Q: What does r2SCAN+rVV10 give for the added Zr atom (originally bonded to 6 F) carrying 3 OiPr (the surface has 3 F fewer) on β-ZrF4(100) carrying one extra ZrF4 formula unit (simulation cell with a 1.54 nm² cross-section parallel to the surface)?
A: The Bader net atomic charge (NAC) of Zr is 2.69 e, the sum of the Bader charges of the ligands is -1.71 e, the distance the Zr atom is displaced outwards is 0.04 Å, the minimum Zr-surface bond length is 2.13 Å and the number of bonds still linking the Zr atom to the surface is 3.

Task: estimate the r2SCAN+rVV10 result for a top Zr atom (originally bonded to 6 F; already out on the surface, 6.4 Å from its lattice site) carrying 2 H (the surface has 2 F fewer) on fluorinated monoclinic ZrO2(-111), with 18.0 F per nm² (in a rebuilt form of the surface, 1.33 nm² cell) (remark: includes a rearrangement of the surface; the surface has many rebuilt forms, and lower ones may exist; the surface is metastable, as it has a lower form).
Answer: Bader net atomic charge (NAC) of Zr 2.69 e, sum of the Bader charges of the ligands -1.12 e, distance the Zr atom is displaced outwards -2.78 Å, minimum Zr-surface bond length 2.03 Å and number of bonds still linking the Zr atom to the surface 5

Task: estimate the r2SCAN+rVV10 result for Zr at the Cd position in ordered Mg0.75Cd0.25Te (P-43m, #215) (alloy with ordered site occupancies).
Answer: Bader charge on Zr for defect charge state q = +2 1.82 e, Bader charge on Zr for defect charge state q = +1 1.59 e and Bader charge on Zr for defect charge state q = 0 1.28 e